First-principles data

r2SCAN+rVV10 predicts that a substrate-free film of 5 cation planes cleaved parallel to (111) from a rhombohedral HfO₂ crystal (R3) (indices based on a 5.1 × 5.1 × 5.1 Å cell, 4 H₂O uptake on each face per 44 Å² cell, faces named relative to the as-cut polar direction) (remark: not checked against measurements; the film left that phase as it relaxed, and what it became depends on the search) has an excess normal force per unit width per face along the 7.13 Å cell edge (positive in tension) of -2.12 N/m, a surface excess stress per side of the slab, at right angles to the 7.13 Å cell axis (negative if compressive) of -1.24 N/m and an abs. excess shear stress (per face, along the 7.13 Å cell axis) of 5.23 N/m.